Calculated properties

Q: What does rev-vdW-DF2 give for WSeTe [P-6m2] (biaxial ε∥ = +0.75%, (0001) plane)?
A: The electron effective mass is 0.45 mₑ.

Task: estimate the MEAM (force field) result for Mn3FeNi12 [P4/mmm] (biaxial ε∥ = +3%, (001) plane).
Answer: volume per atom 11.6 Å3/atom

Task: estimate the PBE result for CuTa [Cmcm] (remark: doubtful).
Answer: average electron speed at the Fermi level 3.415 10⁵ m/s

Q: What does PBEsol give for a 2D sheet of AgGaSSe?
A: The density of states N(E) averaged over approximately EF ± 0.2 eV is 0.681 states/eV per atom.